First-principles data

crystal	space group	case	method	remark	result
A15 V3Sb	-	-	LAK	doubtful: the average over energy may be far from the value at the Fermi level itself, and can even change the other way	DOS near E_F (about ±0.2 eV) 0.429 states/eV per atom
indium telluride In7Te	Fm-3m	+1.5% [110] uniaxial strain	PBEsol+D3(BJ)	doubtful: the k-mesh, or the interpolation on it, may be too coarse	DOS near E_F (about ±0.2 eV) 0.392 states/eV per atom
Zr-In-Bi compound Zr6InBi	Pm-3	-	AM05	-	DOS near E_F (about ±0.2 eV) 1.375 states/eV per atom
Ni-Al-Sn compound NiAlSn	F-43m	using the NiAlGe cell parameters	mBEEF	-	DOS near E_F (about ±0.2 eV) 0.278 states/eV per atom; average Fermi velocity 10.86 10⁵ m/s; largest local magnetic moment (spin contribution) 0.000 Bohr magnetons
SnSi4C3Ge2	Imm2	-	r²SCAN+rVV10	-	DOS near E_F (about ±0.2 eV) 0.145 states/eV per atom
Ta-Ir compound TaIr	Pm-3m	-	r²SCAN+SOC	-	DOS near E_F (about ±0.2 eV) 1.240 states/eV per atom
Ni-Au-Cu-Sn compound Ni3AuCu2Sn2	Amm2	+3% [001] uniaxial strain	BEEF-vdW	-	DOS near E_F (about ±0.2 eV) 0.544 states/eV per atom
iron cobalt germanide FeCo6Ge	P-6m2	-	MS-PBEl	-	DOS near E_F (about ±0.2 eV) 0.774 states/eV per atom; spin polarization P close to the Fermi level -55.02 %; largest local magnetic moment (spin contribution) 2.723 Bohr magnetons
Sc-Mn-Ga compound Sc2MnGa	P4/mmm	-	PBEsol	-	DOS near E_F (about ±0.2 eV) 1.054 states/eV per atom; average Fermi velocity 2.629 10⁵ m/s; spin polarization P close to the Fermi level -60.82 %; Hill-averaged shear modulus G_H 43.72 GPa; Hill-averaged Young's modulus 112.5 GPa; elastic stiffness coefficient c11 127.5 GPa
Pd-Cu-Zn compound PdCu2Zn2	R-3m	-	GAM	-	DOS near E_F (about ±0.2 eV) 0.257 states/eV per atom
Nb-Ni compound NbNi2	Fd-3m	biaxially strained by +1.6% in the (001) plane, cell otherwise fixed	PBEsol	-	DOS near E_F (about ±0.2 eV) 1.718 states/eV per atom; strain energy 9.142 meV per atom; average in-plane stress (σ_xx + σ_yy)/2 (tensile > 0) 7.552 GPa
RuPtCuAl	F-43m	-	AM05	doubtful: the average over energy may be far from the value at the Fermi level itself, and can even change the other way	DOS near E_F (about ±0.2 eV) 1.299 states/eV per atom
L12 MnPt3	Pm-3m	-	PBEsol	-	DOS near E_F (about ±0.2 eV) 0.797 states/eV per atom; average Fermi velocity 3.965 10⁵ m/s; spin polarization P close to the Fermi level 28.46 %; Hill-averaged shear modulus G_H 104.6 GPa; Hill-averaged Young's modulus 275.4 GPa; elastic stiffness coefficient c11 351.2 GPa
NbW2CN2	Amm2	-1% uniaxial strain along [100]	SCAN	-	DOS near E_F (about ±0.2 eV) 0.303 states/eV per atom
HfTa2S2Se4	P3m1	-	r²SCAN+D3(BJ)	-	DOS near E_F (about ±0.2 eV) 0.576 states/eV per atom
Ba-Zn-Pb compound BaZnPb2	I4/mmm	-	LDA	-	DOS near E_F (about ±0.2 eV) 0.508 states/eV per atom
scandium iron carbide ScFeC2	Amm2	-	HSE06	-	DOS near E_F (about ±0.2 eV) 0.265 states/eV per atom; spin polarization P close to the Fermi level -48.53 %; largest local magnetic moment (spin contribution) 1.950 Bohr magnetons
Mn-Fe-Co-Ni compound MnFe4Co4Ni	P4mm	+3% [110] uniaxial strain	PBEsol	-	DOS near E_F (about ±0.2 eV) 1.323 states/eV per atom; spin polarization P close to the Fermi level -5.75 %; largest local magnetic moment (spin contribution) 2.350 Bohr magnetons; strain energy 3.749 meV per atom; uniaxial stress (tension positive) 3.826 GPa
β-brass (CuZn)	Pm-3m	-	PBEsol	-	DOS near E_F (about ±0.2 eV) 0.244 states/eV per atom; average Fermi velocity 12.94 10⁵ m/s
WV2S4Se2	P-6m2	on the lattice of WTa2S4Se2	rev-vdW-DF2	-	DOS near E_F (about ±0.2 eV) 0.479 states/eV per atom; spin polarization P close to the Fermi level -57.69 %; largest local magnetic moment (spin contribution) 0.764 Bohr magnetons
Al5N3As2	I4/mmm	-	PBEsol	-	DOS near E_F (about ±0.2 eV) 0.170 states/eV per atom
RuAgCu2	P2/m	-	PBEsol	-	DOS near E_F (about ±0.2 eV) 0.450 states/eV per atom; average Fermi velocity 4.929 10⁵ m/s
FeCSi	C2/m	using the FeBSi cell parameters	r²SCAN	-	DOS near E_F (about ±0.2 eV) 0.351 states/eV per atom; spin polarization P close to the Fermi level -18.04 %; largest local magnetic moment (spin contribution) 1.625 Bohr magnetons
Ga3AlBSb5	R3m	under biaxial strain of +2% in the (0001) plane	HSE06	-	DOS near E_F (about ±0.2 eV) 0.034 states/eV per atom; strain energy 8.357 meV per atom; average in-plane stress (σ_xx + σ_yy)/2 (tensile > 0) 2.414 GPa
cerium copper boride CeCu3B2	P6/mmm	-	PBEsol+SOC	-	DOS near E_F (about ±0.2 eV) 1.022 states/eV per atom
GdCr4C4	I4/m	-	PBEsol	-	DOS near E_F (about ±0.2 eV) 0.853 states/eV per atom; spin polarization P close to the Fermi level -3.67 %; largest local magnetic moment (spin contribution) 6.740 Bohr magnetons
lanthanum nickel oxide LaNiO4	P-1	-	optB88-vdW	-	DOS near E_F (about ±0.2 eV) 0.569 states/eV per atom; spin polarization P close to the Fermi level -69.87 %; largest local magnetic moment (spin contribution) 0.475 Bohr magnetons
rhenium silicide Re3Si	Pm-3n	-	r²SCAN+SOC	-	DOS near E_F (about ±0.2 eV) 0.856 states/eV per atom
Hf4Mo	R-3m	-	vdW-DF-cx	-	DOS near E_F (about ±0.2 eV) 0.849 states/eV per atom
Ge3Si3C2	Pmm2	-	LDA	-	DOS near E_F (about ±0.2 eV) 0.053 states/eV per atom
titanium niobium carbide TiNb4C4	I4/m	-2% [110] uniaxial strain	HSE03	-	DOS near E_F (about ±0.2 eV) 0.357 states/eV per atom
MnP-type VS	-	under biaxial strain of -2.4% in the (010) plane	LAK	-	DOS near E_F (about ±0.2 eV) 0.825 states/eV per atom